InGaZnO₄ with an amorphous structure, Zn atom (neighbours O at 1.92, 1.99, 2.25 and 2.37 Å; H at 1.72 Å; nearest metal Ga at 3.03 Å; 1.72 Å from the defect) at an O vacancy holding one H (charge +1; as H on metal; the missing O was bonded to 3 In and 1 Zn; nearest metals Zn at 2.1 Å, In at 2.1 Å, In at 2.6 Å, In at 2.8 Å and Ga at 3.0 Å)
functional: r²SCAN ΔSCF
remark: not checked against measurements; a learned potential made the glass; the structure isn't a minimum in HSE06; without the cell's charged background, about 0.2 eV higher per unit of positive charge
XPS chemical shift ΔE_b of the Zn 2p level relative to its mean in the defect-free film: 0.24 eV